{"formula": "tokyoite (Ba₂MnV₂O₈(OH))", "xc": "r2SCAN+U with the gap of HSE06, with independent particles", "film's extinction coefficient k at 248 nm": 0.20, "film's refractive index n at 248 nm": 2.34}
{"formula": "(0001) trigonal RbK₂TbV₂O₈ surface", "sg": "No. 164", "xc": "r2SCAN", "surface energy [J/m2]": 0.40}
{"formula": "rhombohedral In₃GeO₆", "sg": "No. 148", "xc": "anisotropic Eliashberg theory in r2SCAN", "superconducting temperature by anisotropic Eliashberg theory in r2SCAN [K]": 0.0}
{"formula": "Sr4Zn", "sg": "I4/mmm", "xc": "r2SCAN", "energy of formation [eV/atom]": -0.06}